crystal	symmetry	system	functional	¹³C isotropic hyperfine parameter a_iso [MHz]	axial component b of the carbon-13 hyperfine tensor (A∥ = a + 2b) [MHz]	spin density integrated over the atom's Voronoi cell [electrons]
C	#227	(Sn_C + B_C) complex, charge 0, spin 1/2, about C3v symmetry, nucleus: C with 3 C at 1.50 to 1.51 Å and 1 Sn at 1.89 Å, 3.16 Å from the atom with the most spin, mean of 3 alike	DD-PBE0 on HSE06 geometries	4.70	3.95	0.029
3C-CSi	-	Zn_Si defect, 3C polytype, charge 0, spin 1, about C3v symmetry, nucleus: C with 3 Si at 1.84 Å and 1 Zn at 1.96 Å, 3.36 Å from the atom with the most spin	PBEsol on HSE06 geometries	-1.28	-1.27	0.045